DFT results

Compound & Symmetry & Functional & Mixing energy relative to PtI3 and PtBr3 in the C2/c structure [meV per atom] \\
\hline
Pt4I3Br9 & P1 & GGA-PBEsol & -8.855 \\